Computed values

## Ba4I7Cl (space group Pm, No. 6)
PET-OMAD-S (machine-learned potential) results
transverse speed of sound in a polycrystal: 1.199 km/s
elastic Debye temperature: 118.2 K

## Y2Sc2InN5 (space group C2/m, No. 12)
PBEsol results
transverse speed of sound in a polycrystal: 4.496 km/s
elastic Debye temperature: 635.4 K